crystal  space group  system  theory  remark  result
periodic (101) heterostructure of rutile-structured TiO2 and SnO2  -  1 and 1 cation planes in turn, stress-free, space group Pc, the ideal rutile cell's axes, single domain at 0 K and fixed strain  r2SCAN+rVV10 with PBEsol's Born charges and ε∞  this method missed its lab check; the cell is polar, so this may be a frozen ferroelectric's response; undoped rutile TiO2 comes out much too soft  lowest principal static dielectric constant 22.8; middle eigenvalue of ε_static 50.2; largest principal component of the total (electronic + ionic) static dielectric tensor 58.1
amorphous oxide of In and Zn in the atomic ratio 1:3  -  O atom (bonded to 4 Zn; 2.85 Å from the defect) at an O vacancy (charge 0; the missing O was bonded to 1 In and 3 Zn; nearest metals In at 1.7 Å, Zn at 1.8 Å, Zn at 1.9 Å, Zn at 2.3 Å and Zn at 3.4 Å)  DFT-r2SCAN  not checked against measurements; a learned potential made the glass; with the core hole its sign may differ  O 1s BE shift (initial state only) vs. mean O BE of the defect-free film 0.23 eV; initial-state contribution to the O 1s binding energy shift, referenced to the same atom with no defect present 0.25 eV
fcc Cu(111) / one sheet of h-BN / fcc Cu(111) junction  -  listed from the bottom up, strained by up to 0.3%, close-packed rows parallel, the two leads twinned, taking the sheet's zigzag rows  r2SCAN+rVV10  an idealized interface  interlayer spacing (between the h-BN and the upper Cu) 3.00 Å; shortest B-Cu distance (between the h-BN and the upper Cu) 3.33 Å; shortest N-Cu distance (between the h-BN and the upper Cu) 3.00 Å
otherwise H-covered Si(110)  -  reaction Ga(CH3)3(g) → Ga(CH3)2* + CH3* (dissociative adsorption) at two top atoms that surface each other across a trough (bare Si and bare Si), 1.25 nm² cell  RPBE//r2SCAN+rVV10  not checked against measurements  adsorption energy before reaction (negative if bound) 0.24 eV; energy of reaction, from isolated reactants to product -1.88 eV
bare (111)-oriented Cu2O surface  -  ordered monolayer of the thiol C11H22S (R-SH → RS* + H*, R = undec-10-enyl, H* on a surface anion), 4.84 molecules/nm², 3 per cell  rev-vdW-DF2  a non-stoichiometric surface may be more stable; the molecules pull a cation off the surface, and may etch it  number of gauche torsions along the tails, N_g 0 per cell; mean molecule–substrate bond count 2 per molecule; mean S_ads–Cu_surf bond length 2.16 angstrom
N2H4* dissociation into NH2NH* + H* on the Rh(111) surface at an acac coverage of 1.3 nm⁻²  -  1.57 nm² cell, acac: acetylacetonate  r2SCAN+rVV10//rev-vdW-DF2  not checked against measurements; the slab's lower magnetic state isn't used  reaction energy at infinite separation of the adsorbed species -0.28 eV
surface reaction H2O(ads) + O(ads) → 2 OH(ads) on Si-terminated NbSi2(10-12)  -  -  harmonic transition-state theory on rev-vdW-DF2  this method missed its lab check on barriers; the surface itself rearranges  log10 of the forward rate constant in s⁻¹ at 200 °C, per site at unit coverages 10.9; log10 of the forward rate constant in s⁻¹ at 300 °C, per site at unit coverages 10.9; log10 of the forward rate constant in s⁻¹ at 400 °C, per site at unit coverages 10.9
α-quartz SiO2  P3221  Re on Si's site, net spin 1 μB at charge 0 and 2 μB at charge -1, in a metastable form at charge -1  DFT-r2SCAN  -  mass-weighted atomic displacement between the relaxed 0 and -1 charge states 2.96 amu^½ Å; maximum ionic displacement between the 0 and -1 charge states 0.32 angstrom
GaN (gallium mononitride)  P63mc, #186  ordered alloy formed by replacing 1 out of every 8 Ga atoms with Al, wurtzite-type, uncharged Ga7AlN8 cell in space group P3m1, under pure shear stress along [-12-10] on (10-10), remaining stresses relaxed  RPBE  -  Cauchy shear stress τ under 1.4% shear deformation 1.46 GPa; Cauchy shear stress τ under 3.5% shear deformation 3.63 GPa; Cauchy shear stress τ under 7% shear deformation 7.11 GPa; Cauchy shear stress τ under 10.5% shear deformation 10.3 GPa; Cauchy shear stress τ under 14% shear deformation 13.1 GPa; Cauchy shear stress τ under 17.5% shear deformation 15.4 GPa
InGaZnO4 (amorphous, quench rate = 270 K/ps)  -  In atom (neighbours O at 2.06, 2.07, 2.09, 2.18 and 2.46 Å; nearest metal In at 3.15 Å; 2.09 Å from the defect) at an O vacancy (charge +1; the missing O was bonded to 2 In and 1 Ga; nearest metals In at 2.0 Å, In at 2.1 Å, Ga at 2.3 Å, Ga at 3.5 Å and In at 3.8 Å)  HSE06 on r2SCAN geometries  a learned potential made the glass; this form is never the stable one in HSE06  s-like net spin within the atom's PAW radius 0.008 electrons; p contribution to the atom's net spin in its projector augmented-wave (PAW) sphere 0.006 electrons; d spin density integrated over the atom's PAW sphere 0.003 electrons
tin-doped 4H-SiC (P6_3mc) with [Sn_C] = 3.8×10²⁰ cm⁻³ (0.781% of that sublattice)  -  periodic array of neutral dopants, site beside 4 Si (hexagonal), at the undoped r2SCAN lattice, site symmetry 3m  DFT-r2SCAN  not checked against measurements; another form is close in energy, and other methods may prefer it  mean nearest-neighbour distance of tin 2.277 angstrom; shortest Sn nearest-neighbor distance 2.273 angstrom; largest first-shell Sn–neighbor separation 2.290 angstrom; off-site displacement of the tin atom 0.01 angstrom; mean radius R_1 of the replaced atom's first coordination shell in the dopant-free host 1.886 angstrom; mean lattice strain Δa/a on cell relaxation 0.302 %
Pca2_1 HfO2 (011) slab in vacuum (8 cation layers)  -  polarized along c, with NH2⁻ and H⁺ bound to the positive and negative surfaces respectively, each at a coverage of 1 per 37 Å²  r2SCAN+rVV10  not checked against measurements; sensitive to the arrangement of H; the k-mesh can miss a band edge  electron affinity (EA) based on the bulk conduction band edge, on the face with positive polarisation charge 2.15 eV; bulk-based EA of the negatively polarized surface 1.18 eV
Pca2_1 ZrO2 (101) slab in vacuum (6 cation layers)  -  P_s along c, 1 × (F⁻ adsorbed on the + face, F replacing O on the − face) per cell of area 37 Å²  one-shot HSE06 on r2SCAN+rVV10 orbitals and geometries  not checked against measurements; the k-mesh can miss a band edge  electron affinity (EA) based on the bulk conduction band edge, on the face with positive polarisation charge 2.08 eV; bulk-based EA of the negatively polarized surface 2.86 eV
gaseous IrMeF  -  name: fluoro(methyl)iridium  B2GP-PLYP-D3(BJ)//ωB97X-D3(BJ)  not checked against measurements; a ground state's spin is unsure  vertical ionization energy 9.19 eV; AIE (cation rearranges) 8.33 eV; EA_v 1.73 eV
amorphous 1:3:2 indium-gallium-zinc oxide  -  O atom (bonded to 1 In, 1 Ga and 1 Zn; 3.15 Å from the defect) at an O vacancy (charge 0; the missing O was bonded to 2 Ga and 1 Zn; nearest metals Ga at 1.5 Å, Ga at 1.8 Å, Zn at 2.7 Å, Ga at 3.4 Å and Zn at 3.5 Å)  DFT-r2SCAN  not checked against measurements; a learned potential made the glass; with the core hole its sign may differ  O 1s BE shift (initial state only) vs. mean O BE of the defect-free film 0.06 eV; initial-state contribution to the O 1s binding energy shift, referenced to the same atom with no defect present 0.06 eV
Pca2_1 Hf0.5Zr0.5O2 (010) slab in vacuum (6 cation layers)  -  spontaneous polarization along c, Hf/Zr/Hf/Zr plane sequence, top and bottom surfaces each with 1 HF added per 27 Å²  HSE06 on r2SCAN+rVV10 geometries  not checked against measurements; sensitive to the arrangement of H  magnitude of the vacuum-level offset between the two faces 0.00 eV; ionization potential change ΔI compared with the bare slab (bulk valence band top to vacuum level, both faces averaged) 0.65 eV